Calculated properties

Crystal, Symmetry, System, Theory, Remark, Result
barium titanium oxide Ba4Ti3O10, "Fmm2, orthorhombic", "oxygen-site phosphorus (site 2 of 4), 1 in every 20 substituted", PBEsol, -, net spin moment of the cell 1 μB; largest spin moment on one atom 0.683 μB
Sc4CNO2(100) slab, "I4/mmm, tetragonal", film thickness 11.2 Å, SevenNet-0 (machine-learned potential), -, surface energy 1.00 J/m²
Ta-Mo-Co compound Ta2MoCo9, "P-3m1, trigonal", "(0001) surface plane, film thickness 18.6 Å", PBEsol, -, density of states within about 0.2 eV of the Fermi level 1.160 states/eV per atom
ordered CuAl0.5Ga0.5Se0.5Te1.5, "Cm, monoclinic", -, MACE-MPA-0 (machine-learned potential), -, formation energy -0.36 eV per atom
Ni-Cu compound Ni3Cu7, "C2/m, monoclinic", -, PBEsol, -, density of states within about 0.2 eV of the Fermi level 0.622 states/eV per atom; shear modulus (Hill average) 67.67 GPa; Young's modulus (Hill average) 181.2 GPa; Poisson's ratio (Hill average) 0.339; longitudinal speed of sound in a polycrystal 5.437 km/s; transverse speed of sound in a polycrystal 2.683 km/s
NaCuZr2F11, P-1, "neutral F vacancy (site 3 of 6), 30-atom cell", r2SCAN, doubtful, net spin moment of the cell 0.160 μB; largest spin moment on one atom 0.510 μB
Ta-Mn-Rh compound TaMnRh6, "P4/mmm, tetragonal", "tantalum-site hafnium, 1 in every 4 substituted", r²SCAN+rVV10, -, substitution energy -0.37 eV
ordered Hg0.8Zn0.2Se0.2Te0.8, "I-4, tetragonal", "mercury-site cadmium, 1 in every 12 substituted", LDA, -, theoretical gap between filled and empty levels 0.000 eV